Simulation summary

Calculations on Hf5AgSb3 [P63/mcm] (no spin) with r2SCAN yield a bulk modulus B of 131 GPa.
Calculations on β-SnS [Cmcm] with AFQMC on cohesion (against r²SCAN+rVV10) yield a ΔE_coh (AFQMC − DFT) of -0.03 eV per atom.
Calculations on tetragonal Nb4O5 [No. 137] with r2SCAN yield an E_f of -2.41 eV per atom.
With diffusion Monte Carlo on cohesion (with LDA's fixed nodes, against r²SCAN), we obtain for Sc2O3 [P-3m1] a DMC correction to the cohesive energy of -0.15 eV per atom.
Calculations on triclinic AgSnF6 [No. 2] with r²SCAN+DMFT at 600 K, paramagnetic yield a maximum instantaneous local moment along a single axis (DMFT) of 0.96 μ_B, a largest long-lived local moment along one axis in paramagnetic DMFT of 0.92 μ_B and a calculated energy gap of the paramagnetic state from dynamical mean-field theory of 4.8 eV.
Calculations on alpha-gallium sesquioxide [No. 167] with HSE06 yield a calculated band gap of 4.62 eV. In the lab, Ga2O3 (R-3c) shows a band gap of 5.1 eV (α, corundum).
With HSE06+D3, we obtain for orthorhombic ZrAsS [No. 71] an E_f of -1.50 eV per atom.
With HSE06, we obtain for Zn2Sb2O7 [C2/c] a net spin moment of 0.00 μB/atom.
Calculations on the tetragonal Be2SnGeP4(121) surface [No. 82] with r2SCAN yield a γ_surf of 1.11 J m-2.
With r2SCAN, we obtain for the (001) surface of CaPd3Si2 [C2/m] a γ_surf of 1.37 J m-2.
With r²SCAN+rVV10, we obtain for the orthorhombic K2Ag2HfTe4(010) surface [No. 21] an ionization energy of 3.09 eV.
Calculations on triclinic CsTe2S4 [No. 1] with r2SCAN yield a cell volume per atom of 34.6 Å^3/atom.